Crystal, Case, Method, Remark, Harmonic vibrational frequency [cm^-1], ν̃_harm with H replaced by ²H [cm^-1]
"hydroxylated α-cristobalite SiO₂(101) (single silanols, 4.9 OH/nm²)", "band of the Si-O stretch of O bonded to Hf and Si (one mode per cell) at the reacting site before the step O-Hf(C5H5)(NMe2)(OH)* + H2O → O-Hf(C5H5)(OH)2* + HNMe2 (earlier: HfCp(NMe2)3 binds at O-H and loses NMe2 as HNMe2, then H2O replaces the grafted group's NMe2 with OH, releasing HNMe2), 1.6 nm² cell", r²SCAN+rVV10, such values missed their lab check in r2SCAN+rVV10, 1028, 1025